First-principles data

Task: estimate the r2SCAN+rVV10 result for triclinic OsClF3 [P-1, #2].
Answer: binding energy per atom relative to free atoms (SOC included) 4.00 eV per atom

Q: What does r2SCAN give for Hf4InC2Bi [P-6m2]?
A: The average volume per atom is 18 Å3/atom.